compound & symmetry & system & theory & remark & result \\
\hline
Ba$_2$FeTaO$_6$ & P4/mmm & neutral barium self-interstitial (Ba$_\text{i}$), 30 atoms per supercell & r2SCAN meta-GGA & not the ground state & largest displacement of a host atom 1.084 angstrom \\
ZnPbF$_6$ & R-3 & - & DFT-LDA & - & computed minimum vertical band gap 2.034 eV \\
W$_2$RhCo & I4/mmm & ruthenium-on-cobalt substitution (Ru$_\text{Co}$), on 1 of 8 sublattice sites & r2SCAN meta-GGA & - & density of states within about 0.4 eV of the Fermi energy 0.562 states/eV per atom \\
VSn2 & - & (0001) film, about 7 Å thick, with Ge for the outermost Sn & WC & - & workfunction 4.35 eV \\
NiCu$_6$Zn & P4/mmm & platinum-on-copper substitution (Pt$_\text{Cu}$) (site 1 of 2), on 1 of 24 sublattice sites & HSE06 hybrid DFT & - & density of states within about 0.4 eV of the Fermi energy 0.265 states/eV per atom \\
Mn$_2$FeCo$_5$B$_4$ & Cm & neutral manganese-on-cobalt antisite defect (Mn$_\text{Co}$) (site 4 of 5), 36 atoms per supercell & r2SCAN meta-GGA & - & density of states within about 0.4 eV of the Fermi energy 0.524 states/eV per atom; spin polarization near the Fermi level -35.03 %; net spin magnetic moment per cell 47.08 μ_B; largest local magnetic moment (spin contribution) 3.023 μ_B \\
PtTeSe$_3$S & P1 & - & optB88-vdW & doubtful: it includes the strain energy of another functional's geometry & formation energy referenced to the C2/m phases of PtTeSe$_4$ and PtTeS$_4$ 1.567 meV per atom \\
Sc$_3$SiC & Pm-3m & germanium-on-silicon substitution (Ge$_\text{Si}$), on 1 of 8 sublattice sites & GGA-PBEsol & - & density of states within about 0.4 eV of the Fermi energy 0.428 states/eV per atom \\